Q: What does DFT-PBEsol give for the band of the symmetric C-H stretch of CH3 bonded to In (2 modes per cell) at the reacting site after the step O-H* + InMe3 → O-InMe2* + CH4 on α-cristobalite SiO2(101) surface with 4.9 single silanol groups per nm² (1.6 nm² cell) (remark: not checked against measurements; the product may have lower forms)?
A: The infrared intensity (per cell, field normal to the surface) is 1.9 km/mol.

Task: estimate the DFT-PBEsol result for the band of the umbrella of GeH3 bonded to Ge (2 modes per cell) at the reacting site after the step Ge2H6(g) → GeH3* + GeH3* (at neighbouring atoms of two dimers in one row (bare Ge and bare Ge)) on otherwise H-passivated Si(001)-(2×1) surface (2.4 nm² cell) (remark: not checked against measurements; the product may have lower forms; rough, from few k-points).
Answer: infrared intensity (per cell, summed over both in-plane directions) 260 km/mol